{"formula": "Mg2ZnAs2", "sg": "I4/mmm", "xc": "DFT-PBEsol", "ΔH_f [eV/atom]": -0.25}
{"formula": "CuInF4", "sg": "Cmmm", "xc": "PW91", "remark": "doubtful: it includes the strain energy of another functional's geometry", "ΔH_f [eV/atom]": -1.95}
{"formula": "rock-salt SnSb", "sg": "Fm-3m", "case": "+0.5% uniaxial strain along [001]", "xc": "SCAN", "average DOS within approximately ±0.2 eV of the Fermi level [states/eV per atom]": 0.441, "avg. Fermi velocity v_F [10⁵ m/s]": 14.09, "E_strain [meV atom⁻¹]": 0.302, "stress along the uniaxial loading direction (positive for tension) [GPa]": 0.684}
{"formula": "Na2InCl3", "sg": "P-3m1", "xc": "DFT-PBEsol", "calculated band gap E_g [eV]": 2.62}
{"formula": "Ga2OTeI2", "sg": "Pmm2", "case": "on the lattice of Cr2OTeI2", "xc": "r2SCAN+rVV10", "calculated band gap E_g [eV]": 0.00}
{"formula": "InGa3Te4", "sg": "P3m1", "case": "+1.5% uniaxial strain along [1-100]", "xc": "PET-OMat-S+D3(BJ) (machine-learned potential)", "average volume per atom [Å^3/atom]": 31.2}
{"formula": "calcium hexaboride", "sg": "Pm-3m", "xc": "DFT-PBE", "calculated density [g/cm³]": 2.442, "average nearest-neighbor distance ⟨d_NN⟩ [angstrom]": 1.870, "lattice constant a [angstrom]": 4.148, "⟨d_NN⟩ (Ca site, 24-fold coordination) [angstrom]": 3.050, "lab value": "density 2.43 g/cm³ (D2_1), a = 4.145 Å (cubic)"}
{"formula": "yttrium orthoaluminate", "sg": "Imma", "case": "biaxial ε_∥ = -2%, (001) plane", "xc": "HSE06@PBE", "calculated band gap E_g [eV]": 6.15}
{"formula": "GdRuNiSi2", "sg": "I-4m2", "case": "+2.25% uniaxial strain along [001], other dimensions held", "xc": "DFT-PBE", "net magnetic moment μ [μ_B/atom]": 1.42}
{"formula": "ScAl3O6", "sg": "Cm", "case": "lattice fixed to that of GaAl3O6", "xc": "DFT (LDA)", "orientationally averaged effective hole mass (harmonic average) [m_e]": 0.811}
{"formula": "Hg3S2Se", "sg": "P-3m1", "xc": "MS2", "remark": "doubtful", "average DOS within approximately ±0.2 eV of the Fermi level [states/eV per atom]": 0.421}
{"formula": "PbMgSSe", "sg": "P3m1", "xc": "PET-MAD-S 1.6 (machine-learned potential)", "lowest optical phonon frequency at Γ (imaginary shown as negative) [cm⁻¹]": 15.30}